RPBE + dilute-defect thermodynamics with r2SCAN vibrations run on titanium disilicide (TiSi2) (Cmcm), V_Si, site of multiplicity 4 and symmetry m2m, lowest such form found (remark: the same calculation in r2SCAN missed its lab check on diffusion in compounds) finished: log10 of the equilibrium defect concentration per lattice site at 400 °C in the stoichiometric crystal = -5.9, log₁₀ of the thermal-equilibrium defect concentration per lattice site at 400 °C for an 0.2 at.% Si excess = -7.7, log₁₀ of the thermal-equilibrium defect concentration per lattice site at 400 °C for an 0.2 at.% Ti excess = -2.3